Q: What does r2SCAN+D3(BJ)-ATM give for CdSiF6 (R-3)?
A: The static relative permittivity is 5.

Task: estimate the MS-PBEl result for SrAgI5Br (P1).
Answer: calculated VBM–CBM gap 0.0 eV